First-principles data

With PBEsol, we obtain for Ir4Ni3Ga (I4/mmm, No. 139) a formation energy of -0.04 eV/atom. With HSE06, we obtain for CdHg2Zn2Te5 (R3m, No. 160) a formation energy of -0.46 eV/atom. With GAM, we obtain for LaOH (R-3m) a formation energy of -1.94 eV/atom. With rVV10, we obtain for C5H8Cl8Nb2O5 (P2_1/c, No. 14) a formation energy of -1.04 eV/atom.